Simulation summary

Within DFT-PBEsol, Mn₂LaGeSi in I4mm, no. 107 (remark: without LO-TO splitting) is found to have a highest phonon wavenumber at q = 0 (without LO–TO splitting) of 380 cm^-1.
A (100) slab of Zn₃Au₂Sc₂ (about 9 Å thick (on the ordered crystal's own axes), with Ag for the outermost Au) was studied in DFT-HSE06, where its workfunction equals 3.44 eV.